Simulation summary

Ba2AlTe4 (P21/m, #11) | DFT-r2SCAN (remark: doubtful) | density of states within about 0.4 eV of the Fermi level 0.034 states/eV per atom
RuCu5 (C2/m, #12), neutral Cu vacancy (next to 12 Cu), supercell of 30 atoms | r²SCAN+D3(BJ) | density of states within about 0.4 eV of the Fermi level 0.504 states/eV per atom
Fe7Ni (R-3m) | DFT-PBEsol | density of states within about 0.4 eV of the Fermi level 1.069 states/eV per atom | spin polarisation near the Fermi level -8.60 % | largest spin moment on one atom 2.521 μB
Mn3ZnC (Pm-3m, #221), P at the C position, 25% P-doped | rev-vdW-DF2 | density of states within about 0.4 eV of the Fermi level 0.997 states/eV per atom | spin polarisation near the Fermi level -17.38 % | net spin moment of the cell 20.19 μB | largest spin moment on one atom 1.826 μB
Hf3TiSe6Te2 (P2/m) | DFT (LDA) | density of states within about 0.4 eV of the Fermi level 0.316 states/eV per atom
Mn2CuGe (P4/mmm, #123) | r²SCAN+rVV10 | density of states within about 0.4 eV of the Fermi level 0.619 states/eV per atom | spin polarisation near the Fermi level -33.47 % | largest spin moment on one atom 3.228 μB
ZrMo2VS8 (Pmm2, #25), Cl at the S position (next to 2 Mo and 1 V), 1 of 16 replaced | MS-B86bl | density of states within about 0.4 eV of the Fermi level 0.408 states/eV per atom
Sc4InS2 (P21/m, #11) | DFT-HSE06 | density of states within about 0.4 eV of the Fermi level 0.478 states/eV per atom